First-principles data

otherwise H-terminated Si(110), reaction Ge2H6(g) → Ge2H5* + H* (dissociative adsorption) at two top atoms that surface each other across a trough (bare Si and bare Si), surface supercell of 1.25 nm²; r2SCAN+rVV10; bond distance of the new Ge-Si bond in the product state 2.39 angstrom; bond distance of the new H-Si bond in the product state 1.49 angstrom
Cl/Si0.5Ge0.5(100)-(2×1) (two Cl per dimer, one on each atom), reaction Ge2H6 → GeH2(GeH3)* + H*, supercell area of 1.22 nm²; r2SCAN+rVV10 (remark: one random arrangement of the alloy); product-state length of the newly formed Ge–Si bond 2.40 angstrom; product-state length of the newly formed H–Ge bond 1.56 angstrom